{"formula": "ring-C6 adsorbed on Al/Sc-terminated Al3Sc(111)", "case": "ring-C6: a ring of bare carbon atoms", "xc": "RPBE//rev-vdW-DF2", "remark": "the same calculation in rev-vdW-DF2 missed its lab check", "energy of formation from CH4(g) and H2(g) [eV]": 11.33}
{"formula": "gas-phase reaction HiPr-amd → CH3CH(CH3)NHC(CH3)NCHCH3 + CH3", "case": "HiPr-amd: N,N'-diisopropylacetamidine", "xc": "RPBE//PBE0-D3(BJ)", "remark": "not checked against measurements", "ΔH_rxn at 298 K [kJ mol⁻¹]": 255.6}